DFT results

A neutral Cs vacancy (6-fold site) in Cs3AgF4 (space group Immm) (32-atom cell) was studied in HLE17 (remark: doubtful), where its net spin magnetic moment per cell equals 0.281 Bohr magnetons and its largest atomic spin magnetic moment equals 0.162 Bohr magnetons.

Sc4CS3 (space group No. 65) was studied in LDA (remark: doubtful: it includes the strain energy of another functional's geometry), where its enthalpy of formation equals -1.84 eV per atom.

Neutral V_Co in Co2Hf (space group No. 227) (24-atom cell, Hf-rich) was studied in SCAN (remark: doubtful: it includes the strain energy of another functional's geometry), where its E_f equals 0.20 eV.

Within LDA, neutral V_Ga (next to 3 As and 1 P) in Al3Ga3PAs5 (space group No. 25) (24-atom cell, from the pure elements) (remark: doubtful) is found to have an E_f of 3.67 eV.